{"compound": "ZrGe2SiO8", "space_group": "C2, #5", "method": "MACE-MPA-0 (machine-learned potential)", "formation energy from the elements [eV per atom]": -2.4}
{"compound": "Co11Er3B4", "space_group": "P6/mmm, #191", "method": "DFT (PBE)", "formation energy from the elements [eV per atom]": -0.4}